ZB AsGa, Ga on the As site complexed with N at the As position (Ga$_{As}$–N$_{As}$), charge +1, spin 1/2, about C1 symmetry, nucleus: As with 4 Ga at 2.44 to 2.54 Å, 3.83 Å from the atom with the most spin; DFT-HSE06 (remark: the isotropic part lacks core polarization; in a test radical the isotropic part was over 25% off the all-electron value); ⁷⁵As A-tensor principal value closest to zero 25.7 MHz; ⁷⁵As principal hyperfine coupling constant of intermediate magnitude 27.6 MHz; largest-magnitude principal value of the ⁷⁵As hyperfine tensor 86.8 MHz